Simulation summary

hexagonal NaBC [P6̄m2, no. 187] / LDA / enthalpy of formation -0.10 eV/atom
tetragonal La₂Pt [I4/mcm, no. 140] / GGA-PBEsol / enthalpy of formation -0.70 eV/atom